Compound, Symmetry, Case, Theory, Volume per atom [Å³ per atom]
trigonal Cd2Te3Zn, "P3m1, no. 156", -1.2% (0001) biaxial strain, bond-order (force field), 31